When a film, in (10-10) orientation, of TiS (approx. thickness 8 Å, Te instead of the outermost S) is calculated with WC, the density of states N(E) averaged over approximately EF ± 0.2 eV is 1.039 states/eV per atom, the spin polarization around the Fermi energy is 17.36 % and the highest spin magnetic moment among all atomic sites is 0.520 μB.

We ran DFT (PBEsol) on the (110) surface of zinc-blende CuCl (F-43m) (11.2 Å film) and found that its EA is 3.87 eV.

When cubic Fe(1 1 1) surface (Fm-3m) (film thickness 7.9 Å) is calculated with DFT (PBEsol), the net magnetization is 0.65 μ_B/atom.

When the (10-10) surface of Ba3Al3SiGe2 (R32) (6.6 Å film) is calculated with r2SCAN+D3(BJ) (remark: doubtful: it includes the strain energy of another functional's geometry), the surface energy γ is 0.90 J m-2.

When rhombohedral VNbCO(11-20) surface (R3m) (film thickness 6.1 Å) is calculated with DFT (r2SCAN), the density of states N(E) averaged over approximately EF ± 0.2 eV is 0.533 states/eV per atom.

We ran DFT (PBE) on orthorhombic ordered Hf0.5Ti0.5O2(0 1 0) surface (P21212) (film thickness 7.6 Å) and found that its calculated band gap is 2.62 eV. Experiment gives Hf0.5Ti0.5O2 (orthorhombic, Pbcn) an optical gap of 3.42 eV (nanostructure, nanocrystalline sputtered film, allowed indirect transition, optical transmission).

When Al_Si (site 4 of 5) in monoclinic ordered Ge0.5Si2.5N4 (Pm) (site fraction 1/10) is calculated with DFT (LDA) (remark: doubtful: it includes the strain energy of another functional's geometry), the substitution energy E_sub is 1.54 eV.

We ran DFT (PBE) on monoclinic ordered Mg0.5Cd0.25Hg0.25Te(0 1 0) surface (Cm) (film thickness 7.0 Å) and found that its mean nearest-neighbour distance is 2.789 Å, its z_max − z_min of the slab's atomic positions is 5.121 Å and its min. internuclear distance is 2.749 Å.

We ran PW91 on a neutral N vacancy (site 1 of 2) in Hf5CN4 (R-3m) (30-atom cell, from the pure elements) (remark: doubtful: it includes the strain energy of another functional's geometry) and found that its formation enthalpy is 3.64 eV.

When Al_Si (site 1 of 2) in rhombohedral Ge3SiC (R3m) (site fraction 1/8) is calculated with DFT (PBEsol), the substitution energy E_sub is 0.38 eV.

When V_Sn (q = 0) (4-fold site) in spinel Sn3N4 (28-atom simulation cell) is calculated with DFT (PBEsol), the net spin magnetic moment per cell is 3.999 μB and the highest spin magnetic moment among all atomic sites is 0.519 μB.

When a 2D sheet of rhombohedral GeSb2Te4 (R3m) (2 monolayers) is calculated with hybrid DFT (HSE06) (remark: doubtful: the gap is so narrow that the bands may be crossed or inverted), the calculated Eg^dir is 0.143 eV.